Crystal  Case  Theory  Remark  Cation Bader charge averaged over cation layer 1 on both sides (layer 1 = outermost) [e]  Cation Bader charge averaged over cation layer 2 on both sides (layer 1 = outermost) [e]  Cation Bader charge averaged over cation layer 3 on both sides (layer 1 = outermost) [e]
a free-standing (001) film of 6 cation layers cut from antipolar orthorhombic (Pbca) HfO2  indexed on a 10.0 × 5.2 × 5.0 Å cell, with 2 HF taken up on each face per 52 Å² cell  r2SCAN+rVV10  not checked against measurements  2.65  2.65  2.66